Calculated properties

r²SCAN run on t-ZrO2, Ce atom occupying a Zr lattice site (CeZr) (remark: this charge state isn't settled) finished: net atomic charge of Ce from Bader analysis, defect charge state +2 = 2.43 e